Simulation summary

reaction Ir(CH2CHCHCH2)(Cp)* → Ir(cyclo[CCHCHCHCH])(CH2CHCHCH2)* + H* on Ir(111) precovered with 7.4 O per nm², 1.61 nm² cell; r²SCAN+rVV10//rev-vdW-DF2 (remark: the same calculation in rev-vdW-DF2 missed its lab check on clean surfaces' barriers); Ea from the adsorbed reactant: 0.48 eV; transition-state energy relative to that on the clean surface, both referenced to the gas phase: -0.04 eV
reaction AlH3(N(CH3)3)* → AlH2(N(CH3)3)* + H* on Mo(110) precovered with 3.6 N(CH3)2 per nm², 1.12 nm² cell; r²SCAN+rVV10//rev-vdW-DF2 (remark: the same calculation in rev-vdW-DF2 missed its lab check on clean surfaces' barriers; the layer rearranges into a higher form than its reference, and a lower one may exist; it may split as it lands); Ea from the adsorbed reactant: 0.06 eV
the reaction SiH2OCH(CH3)2* → SiHOCH(CH3)2* + H* on Si/Ti-terminated C54-TiSi2(131) (axes a < b < c); optB88-vdW//rev-vdW-DF2 (remark: the same calculation in rev-vdW-DF2 missed its lab check); Ea from the adsorbed reactant: 0.74 eV
N2H4* → NH2NH* + H* on Ru(0001) precovered with 1.3 dmbd nm⁻², 1.59 nm² cell, dmbd: 2,3-dimethylbutadiene; rev-vdW-DF2 (remark: this method missed its lab check on clean surfaces' barriers); Ea from the adsorbed reactant: 0.85 eV; Ea,rev (from separately adsorbed products): 1.60 eV